Simulation summary

Within r²SCAN, the (0001) surface of SrCaCu2As2 (space group P-3m1) (ending in half a plane of Ca over CuAs) (remark: The ionisation energy lies outside the usual range, so it may be wrong) is found to have a vacuum work function of 1.61 eV.
The (0001) surface of YPtAs (space group P6₃/mmc) (top layer half a layer of Y, then As) was studied in r²SCAN, where its vacuum work function equals 2.20 eV.